Calculated properties

1. Al4CO4 (No. 36): M06-SX theoretical maximum gap around the Fermi energy 5.316 eV, theoretical HOMO-LUMO gap 5.316 eV
2. GaInHf4C2 (No. 12): r2SCAN meta-GGA V/N 17 Å3/atom
3. Sc3Se2S2 (C2/m), (001) surface, 19.1 Å film: DFT (PBEsol) γ_surf 0.5 J m-2
4. GaY8Te4S3 (No. 166), neutral N interstitial (N_{i}), 32-atom cell: r2SCAN+SOC density of states within about 0.4 eV of the Fermi energy 0.358 states/eV per atom
5. FeMnAs (No. 216): MS-PBEl (remark: doubtful) density of states within about 0.2 eV of the Fermi energy 0.551 states/eV per atom, Fermi-surface average of vF 1.352 10⁵ m/s, spin polarisation in the vicinity of the Fermi level 99.46 %, maximum local spin moment 2.775 Bohr magnetons [lab value: FeMnAs (Cu2Sb type, P4/nmm): ordered moment = 3.6 μB (for Mn, M(II) site, mainly Mn)]
6. LaPtI (P-3m1): PET-MAD-S 1.6+D3(BJ) (machine-learned potential) (remark: doubtful: it relaxed to a cell whose proportions differ from the given one's by over 8%) polycrystalline shear modulus in the Voigt-Reuss-Hill approximation 7.75 GPa, VRH Young's modulus 21.49 GPa, C11 63.44 GPa, C12 52.46 GPa, C13 14.66 GPa, C33 31.70 GPa
7. RbCuC2 (P4/mmm), (110) surface, 6.3 Å film: HSE06 hybrid DFT average nearest-neighbor distance 1.881 angstrom, distance between the top and bottom atomic planes of the slab 3.237 angstrom, minimum nearest-neighbour distance 1.243 angstrom
8. open-framework Si (Si24) (Cmcm), Rh substituting for Si (site 3 of 3), 1 in 36: DD-RSH-CAM (remark: doubtful: the run may have ended in a false, metastable or unconverged electronic or spin state) theoretical HOMO-LUMO gap 0.000 eV, net spin magnetic moment per cell 0.500 Bohr magnetons, maximum local spin moment 0.078 Bohr magnetons
9. Ti5NbIr6 (Immm), (010) surface, 10.5 Å film: r2SCAN+SOC WF 4.5 eV
10. Pt3Pd3FeCr (No. 38): MACE-MPA-0 (machine-learned potential) V/N 15 Å3/atom
11. AlGaAs2 (No. 164), (11-20) slab, 9.4 Å film: SCAN+rVV10 (remark: doubtful: the cell's symmetry or starting geometry may have kept it from a lower structure) density of states within about 0.2 eV of the Fermi energy 0.345 states/eV per atom
12. InTi3 (No. 221), neutral In-on-Ti antisite (In_{Ti}), 32-atom cell: HSE06 hybrid DFT density of states within about 0.4 eV of the Fermi energy 0.854 states/eV per atom
13. Ni3Pt5Si8 (No. 6), Co replacing Ni (Co_{Ni}) (site 1 of 3), 1 in 6: HSE06 hybrid DFT density of states within about 0.4 eV of the Fermi energy 0.195 states/eV per atom
14. In4HgP4S (No. 160), (11-20) slab, 6.2 Å film: r2SCAN meta-GGA electron affinity (EA) 4.4 eV
15. AgMgBa (No. 139), neutral Ag vacancy (V_{Ag}), 30-atom cell, from the pure elements: r2SCAN meta-GGA formation enthalpy 0.9 eV
16. Co7Ta (No. 225), Mo replacing Ta (Mo_{Ta}), 1 in 4: DFT (PBEsol) (remark: doubtful) net spin magnetic moment per cell 33.06 Bohr magnetons